Computed values

| Crystal | Case | Theory | Remark | Reaction energy (from the separated reactants to the adsorbed products) [eV] |
|---|---|---|---|---|
| bare Ru(0001) | reaction Ru(EtCp)(dmpd) → C14H19Ru* + H* (by C-H scission; Ru(EtCp)(dmpd) = (2,4-dimethylpentadienyl)(ethylcyclopentadienyl)ruthenium) at a full inhibitor layer of acetic acid (bound by AcOH → C2H3O2* + ½ H2; 7.6 per nm²), less one molecule per cell,, 1.57 nm² cell | r²SCAN+rVV10 | not checked against measurements; a product has no bond to the surface, and might desorb | 0.44 |
| clean Mo(110) | reaction Hf(NMe2)4 → C8H23HfN4* + H* (by C-H scission; Hf(NMe2)4 = tetrakis(dimethylamido)hafnium) at a full inhibitor layer of acetic acid (bound by AcOH → C2H3O* + O* + ½ H2; 3.9 per nm²), less one molecule per cell,, simulation cell cross-section 1.54 nm² | optB88-vdW//r²SCAN+rVV10 | not checked against measurements | -2.41 |